a-Ga-Zn-O (cation ratio Ga:Zn = 1:1), O atom (bonded to 2 Ga and 1 Zn; 3.84 Å from the defect) at an O vacancy (charge 0; the missing O was bonded to 2 Ga and 1 Zn; nearest metals Ga at 1.2 Å, Ga at 1.6 Å, Zn at 2.1 Å, Zn at 2.8 Å and Ga at 3.2 Å)
functional: LAK on r2SCAN geometries
remark: such values missed their lab check; a learned potential made the glass
oxygen-17 quadrupolar coupling C_Q: 5.34 MHz